Computed values

According to r²SCAN, the (111) Ti3SbH surface [Pm-3m] has a surface energy of 1.31 J/m2.
According to r2SCAN+rVV10, rhombohedral alite (tricalcium silicate) has a bulk modulus of 111 GPa.
At the r²SCAN level, the (501) surface of TaW4 [I4/m] shows a work function of 4.20 eV.
According to r²SCAN, Y5Pb4 [Cmce] has a formation energy of -0.76 eV/atom. Experimentally, Y5Pb4 (Pnma) has a formation enthalpy of -542.3 kJ/mol, or -0.6245 eV/atom (direct isoperibol calorimetry).